perovskite SrTiO3 with 1 La for Sr and 1 Ga for Ti in 8 formula units (one quasi-random cell, stress-free) was studied in LDA (remark: not checked against measurements), where its energy relative to 0.875 perovskite SrTiO3 + 0.125 perovskite LaGaO3 equals -2.5 meV per formula unit.